Calculated properties

* PbZr₃O₄F₆ (Fm3̄m), neutral vacancy on the zirconium sublattice (V_Zr), 28-atom simulation cell, with respect to the elemental phases: SevenNet-l3i5 (machine-learned potential) formation energy E_f 15.48 eV
* MoVS₂Se₂ (P6̄m2), neutral vacancy on the vanadium sublattice (v_V), 24-atom simulation cell, with respect to the elemental phases: rev-vdW-DF2 formation energy E_f 3.47 eV
* β-Si₃N₄ (P6₃/m), neutral vacancy on the nitrogen sublattice (V_N) (site 1 of 2), 28-atom simulation cell, N-rich chemical potentials: DFT (PBEsol) formation energy E_f 5.84 eV
* MgTaNbO₆ (P4₂nm), neutral vacancy on the oxygen sublattice (V_O) (site 2 of 3), 36-atom simulation cell, with respect to the elemental phases: PW91 (remark: doubtful: it includes the strain energy of another functional's geometry) formation energy E_f 6.23 eV
* CrOBr (Pmmn), neutral vacancy on the chromium sublattice (V_Cr), 24-atom simulation cell, with respect to the elemental phases: rev-vdW-DF2 formation energy E_f 2.75 eV
* TaWS₄, neutral vacancy on the tungsten sublattice (V_W) in a sheet, 36-atom simulation cell, with respect to the elemental phases: DFT (LDA) formation energy E_f 6.20 eV
* W4MoN5 (P-6m2), neutral N vacancy (site 3 of 3), 40-atom cell, from the pure elements: PET-OMAD-S (machine-learned potential) formation energy E_f 0.49 eV
* In₃GaPAs₃ (Pmm2), neutral indium-on-gallium antisite defect (In_Ga), 32-atom simulation cell, with respect to the elemental phases: MACE-MPA-0 (machine-learned potential) formation energy E_f 0.20 eV